First-principles data

Crystal & Symmetry & System & Functional & Formation enthalpy [eV per atom] \\
\hline
Co$_{2}$NaSbO$_{6}$ & No. 43 & spin-paired calculation & r2SCAN+U & -1.4 \\
Cs$_4$AsI & P4/mmm & - & r2SCAN+rVV10 & -0.9 \\
Na$_2$HgS$_2$ & C2/m & - & r2SCAN & -0.9 \\
Na$_6$O(CO$_3$)$_2$ & P-3 & - & PBE & -1.6 \\